{"formula": "AcCu2LaTe4", "sg": "C2/m, no. 12", "xc": "PBEsol", "volume per atom [Å^3/atom]": 29.9}
{"formula": "AlP", "sg": "Cmc21, no. 36", "xc": "HSE06", "volume per atom [Å^3/atom]": 21.1}
{"formula": "Pd3Sb4Th3", "sg": "I-43d, no. 220", "xc": "PBE", "volume per atom [Å^3/atom]": 24.5}
{"formula": "LuScTe4Zn", "sg": "C2/m, no. 12", "xc": "r2SCAN+rVV10", "volume per atom [Å^3/atom]": 30.4}
{"formula": "Mg3ZrCu2Hg2", "sg": "P4mm", "xc": "r²SCAN", "volume per atom [Å^3/atom]": 18.1}
{"formula": "NbSi", "sg": "Cmcm, no. 63", "xc": "r²SCAN", "volume per atom [Å^3/atom]": 15.3}
{"formula": "FeO5Sr3", "sg": "P4/mmm, no. 123", "xc": "r²SCAN", "volume per atom [Å^3/atom]": 14.1}
{"formula": "Ca2H6Rb3", "sg": "I4/mmm, no. 139", "xc": "PBE", "volume per atom [Å^3/atom]": 22.8}